Compound & Symmetry & Case & Theory & Surface energy [J/m2] \\
\hline
SbAsSe$_3$ (103) surface & Pnma, no. 62 & - & r2SCAN+D4 & 0.25 \\
Nd$_3$Ni$_2$Sn$_7$ (131) surface & Cmmm, no. 65 & nonmagnetic calculation & r²SCAN & 0.83 \\